Calculated properties

Within rev-vdW-DF2//r2SCAN+rVV10, the removal of one surface atom as NH3(g) on AlN(10-10), with one NH2 on each top Al and one H on each top N, after adsorbing 2.2 HF per nm² (0.93 nm² cell) (remark: not checked against measurements; an upper bound) is found to have an E_rem, lowest value among the sites found, any ligands sourced from the surface of 2.54 eV. The removal of one surface atom as GeF2(g) on HF-adsorbed Ge(100) (θ = 4.7 HF/nm², clean starting surface: p(2×2), buckled dimers) (1.28 nm^2 surface supercell) was studied in RPBE//r2SCAN+rVV10 (remark: not checked against measurements; a rebuilt layer, which a real surface needn't reach; an upper bound), where its E_rem, lowest value among the sites found, any ligands sourced from the surface equals 0.67 eV. The removal of one surface atom as MgF2(g) on initially bare MgO(100), after adsorbing 8.5 HF per nm² (1.41 nm² cell) was studied in HSE06//r2SCAN+rVV10 (remark: not checked against measurements; a rebuilt layer, which a real surface needn't reach; an upper bound), where its E_rem, lowest value among the sites found, any ligands sourced from the surface equals 5.05 eV. Within RPBE//r2SCAN+rVV10, the removal of one surface atom as CuCl2(g) on initially bare Cu(100), after adsorbing 11.8 Cl per nm² (1.01 nm² cell) (remark: not checked against measurements; a rebuilt layer, which a real surface needn't reach; an upper bound) is found to have an E_rem, lowest value among the sites found, any ligands sourced from the surface of 1.35 eV. Within RPBE//r2SCAN+rVV10, the removal of one surface atom as H2O(g) on initially bare anatase TiO2(101), after adsorbing 1.7 HF per nm² (1.16 nm² cell) (remark: not checked against measurements; an upper bound) is found to have an E_rem, lowest value among the sites found, any ligands sourced from the surface of 0.75 eV. The removal of one surface atom as SiHF2(g) on Si(111) terminated with 1 ML H (one per top Si atom) and loaded with 1.7 HF/nm² (1.15 nm^2 surface supercell) was studied in HSE06//r2SCAN+rVV10 (remark: not checked against measurements; a rebuilt layer, which a real surface needn't reach; an upper bound), where its E_rem, lowest value among the sites found, any ligands sourced from the surface equals 2.95 eV. Within r2SCAN+rVV10, the removal of one surface atom as SiCl(g) on initially bare Si0.5Ge0.5(100), with buckled dimers (p(2×2)), after adsorbing 1.6 HCl per nm² (1.23 nm^2 surface supercell) (remark: not checked against measurements; an upper bound; one random arrangement of the alloy) is found to have an E_rem, lowest value among the sites found, any ligands sourced from the surface of 5.18 eV. Within rev-vdW-DF2//r2SCAN+rVV10, the removal of one surface atom as AlBr2(g) on initially unpassivated aluminum (111) surface with bromine adsorbed to an areal density of 10.9 atoms/nm² (0.83 nm^2 surface supercell) (remark: not checked against measurements; a rebuilt layer, which a real surface needn't reach; an upper bound) is found to have an E_rem, lowest value among the sites found, any ligands sourced from the surface of 2.15 eV. Within r2SCAN+rVV10, the removal of one surface atom as GaBr3(g) on originally adsorbate-free amorphous InGaZnO4 following oxygen-to-bromine exchange (3.4 O removed per nm², 2 Br added per O removed) (1.16 nm^2 surface supercell) (remark: not checked against measurements; a rebuilt layer, which a real surface needn't reach; an upper bound; one patch of a glass that a learned potential made) is found to have an E_rem, lowest value among the sites found, any ligands sourced from the surface of 3.86 eV. Within rev-vdW-DF2//r2SCAN+rVV10, the removal of one surface atom as RuCl3(g) on initially bare RuO2(110), after replacing 7.7 O per nm² by 2 Cl each (1.18 nm² cell) (remark: not checked against measurements; a rebuilt layer, which a real surface needn't reach; an upper bound; its electronic state is in doubt) is found to have an E_rem, lowest value among the sites found, any ligands sourced from the surface of 3.56 eV. The removal of one surface atom as NF3(g) on TiN(100) surface carrying 22.4 adsorbed fluorine atoms per nm², with no adsorbates beforehand (0.71 nm^2 surface supercell) was studied in RPBE//r2SCAN+rVV10 (remark: not checked against measurements; a rebuilt layer, which a real surface needn't reach; an upper bound; the slab may be too thin), where its E_rem, lowest value among the sites found, any ligands sourced from the surface equals 10.64 eV. The removal of one surface atom as InCl3(g) on InP(110) surface carrying 12.2 adsorbed chlorine atoms per nm², with no adsorbates beforehand (1.47 nm^2 surface supercell) was studied in RPBE//r2SCAN+rVV10 (remark: not checked against measurements; a rebuilt layer, which a real surface needn't reach; an upper bound), where its E_rem, lowest value among the sites found, any ligands sourced from the surface equals -0.60 eV. The removal of one surface atom as ZrF4(g) on rearranged fluorinated m-ZrO2(-111) with surface F, after HF adsorption to a coverage of 4.5 nm⁻² (1.33 nm^2 surface supercell) was studied in HSE06//r2SCAN+rVV10 (remark: not checked against measurements; a rebuilt layer, which a real surface needn't reach; an upper bound), where its E_rem, lowest value among the sites found, any ligands sourced from the surface equals 1.73 eV. The removal of one surface atom as WF6(g) on initially bare W(110), after adsorbing 10.6 F per nm² (0.85 nm² cell) was studied in RPBE//r2SCAN+rVV10 (remark: not checked against measurements; an upper bound), where its E_rem, lowest value among the sites found, any ligands sourced from the surface equals 3.64 eV. Within HSE06//r2SCAN+rVV10, the removal of one surface atom as H2O(g) on initially clean, siloxane-capped alpha-quartz SiO2(0001) after adsorption of 7.0 × 10¹⁴ HBr molecules/cm² (1.44 nm^2 surface supercell) (remark: not checked against measurements; a rebuilt layer, which a real surface needn't reach; an upper bound) is found to have an E_rem, lowest value among the sites found, any ligands sourced from the surface of 0.48 eV. Within r2SCAN+rVV10, the removal of one surface atom as ZnF2(g) on fluorinated w-ZnO(0001) (5.6 bridging F nm⁻²) after O → 2 F substitution at 2.8 O sites nm⁻² (1.08 nm^2 surface supercell) (remark: not checked against measurements; a rebuilt layer, which a real surface needn't reach; an upper bound; the polar slab has an unscreened field) is found to have an E_rem, lowest value among the sites found, any ligands sourced from the surface of 4.16 eV. The removal of one surface atom as GaCl3(g) on GaAs(110) surface carrying 4.4 adsorbed chlorine atoms per nm², with no adsorbates beforehand (1.35 nm^2 surface supercell) was studied in RPBE//r2SCAN+rVV10 (remark: not checked against measurements; a rebuilt layer, which a real surface needn't reach; an upper bound), where its E_rem, lowest value among the sites found, any ligands sourced from the surface equals 1.77 eV. Within r2SCAN+rVV10, the removal of one surface atom as Si(g) on 4H-SiC(0001), with one OH on each top Si atom (0.98 nm^2 surface supercell) (remark: not checked against measurements; an upper bound; on the hexagonally stacked one of this polytype's two terraces) is found to have an E_rem, lowest value among the sites found, any ligands sourced from the surface of 11.77 eV. Within RPBE//r2SCAN+rVV10, the removal of one surface atom as AlBr3(g) on originally bare (0001) face of alpha-Al2O3 after uptake of 10.2 HBr molecules per square nanometer (1.37 nm^2 surface supercell) (remark: not checked against measurements; a rebuilt layer, which a real surface needn't reach; an upper bound) is found to have an E_rem, lowest value among the sites found, any ligands sourced from the surface of -1.34 eV. The removal of one surface atom as HfF4(g) on surface of amorphous HfO2, initially clean, with HF adsorbed at an areal density of 5.0 nm⁻² (1.20 nm^2 surface supercell) was studied in rev-vdW-DF2//r2SCAN+rVV10 (remark: not checked against measurements; a rebuilt layer, which a real surface needn't reach; an upper bound; one patch of a glass that a learned potential made), where its E_rem, lowest value among the sites found, any ligands sourced from the surface equals 4.79 eV. The removal of one surface atom as Mo(g) on initially bare Mo(100), after adsorbing 1.3 S per nm² (0.79 nm² cell) was studied in RPBE//r2SCAN+rVV10 (remark: not checked against measurements; a rebuilt layer, which a real surface needn't reach; an upper bound; r2SCAN+rVV10's magnetism here may be an artefact), where its E_rem, lowest value among the sites found, any ligands sourced from the surface equals 5.89 eV. Within r2SCAN+rVV10, the removal of one surface atom as SF4(g) on F-doped monolayer MoS2, F substituting for S at 5.7 nm⁻² (1.40 nm^2 surface supercell) (remark: not checked against measurements; a rebuilt layer, which a real surface needn't reach; an upper bound) is found to have an E_rem, lowest value among the sites found, any ligands sourced from the surface of 13.59 eV. Within rev-vdW-DF2//r2SCAN+rVV10, the removal of one surface atom as Pt(g) on initially unpassivated platinum (111) surface with oxygen adsorbed to an areal density of 11.2 atoms/nm² (0.80 nm^2 surface supercell) (remark: not checked against measurements; a rebuilt layer, which a real surface needn't reach; an upper bound; r2SCAN+rVV10's magnetism here may be an artefact) is found to have an E_rem, lowest value among the sites found, any ligands sourced from the surface of 6.15 eV. Within RPBE//r2SCAN+rVV10, the removal of one surface atom as SiH4(g) on initially bare CoSi2(111), ending in a Si-Co-Si trilayer, after adsorbing 24.6 H per nm² (1.10 nm^2 surface supercell) (remark: not checked against measurements; a rebuilt layer, which a real surface needn't reach; an upper bound) is found to have an E_rem, lowest value among the sites found, any ligands sourced from the surface of -1.02 eV.